Computed values

[r2SCAN] CaYRh4 (space group F-43m, No. 216): electric field gradient Vzz at Ca = 0.00 ×10²¹ V/m², electric field gradient Vzz at Y = 0.00 ×10²¹ V/m², electric field gradient Vzz at Rh = -3.24 ×10²¹ V/m², EFG asymmetry parameter η at the Rh site = 0.00